low-density amorphous structure of InGaZnO4 at 5.24 grams per cubic centimetre, O atom (bonded to 1 In, 1 Ga and 2 Zn; 3.45 Å from the defect) at an O vacancy (charge 0; the missing O was bonded to 1 Ga and 3 Zn; nearest metals Ga at 1.6 Å, Zn at 1.7 Å, Zn at 2.5 Å, Zn at 2.6 Å and Zn at 3.7 Å) | LAK on r²SCAN geometries (remark: such values missed their lab check; a learned potential made the glass) | NQCC C_Q for ¹⁷O -2.04 MHz